| compound | symmetry | system | functional | remark | result | experiment |
|---|---|---|---|---|---|---|
| Ge9Sn2C | Cm | - | GFN1-xTB (tight binding) | doubtful: the cell and its end members may not have kept one structure | enthalpy of mixing ΔH$_{mix}$ from the P3m1 end members Ge$_{3}$Sn and Ge$_{3}$C -46.32 meV/atom | - |
| CaF2-type cobalt disilicide | - | (111)-oriented surface, film 12.4 angstroms in thickness | rVV10 | - | work function Φ 5.10 eV | CoSi2 (Fm-3m): work function = 4.4 eV (approximate mid-value of reported values) |
| 2H-moly disulfide | - | substitutional As impurity at the S site (AsS), 25% As-doped, under +2% (0001) epitaxial strain | DFT (LDA) | doubtful | net spin magnetic moment per cell 0.001 Bohr magnetons; maximum local spin moment 0.001 Bohr magnetons | - |
| antifluorite dilithium selenide | - | (111)-oriented surface, film 6.9 angstroms in thickness | DFT (LDA) | - | EA 1.63 eV | - |
| P$_{4}$Ta$_{2}$VW | P3m1, #156 | substitutional Se impurity at the P site ($\mathrm{Se_{P}}$) (next to 3 Ta and 3 W), 25% Se-doped | DFT-PBEsol | - | a 3.260 Å; unit-cell edge length c 13.06 Å; average bond length at the dopant site (6 nearest neighbors) 2.590 Å; relative change in volume per atom 3.211 % | - |
| rock salt lead monoselenide | - | (110)-oriented surface, film 8.8 angstroms in thickness | revTPSS | doubtful: it includes the strain energy of another functional's geometry | surface energy σ 0.33 J/m^2 | - |
| InSb$_{3}$Te$_{6}$ | Cm, #8 | - | r²SCAN+D3(BJ) | - | a 7.410 Å; b-axis length 4.278 Å; unit-cell edge length c 20.55 Å | - |
| fluorite-type strontium dichloride | - | neutral vacancy on the Sr sublattice (VSr), supercell of 24 atoms | DFT-r2SCAN | - | net spin magnetic moment per cell 1.986 Bohr magnetons; maximum local spin moment 0.176 Bohr magnetons | - |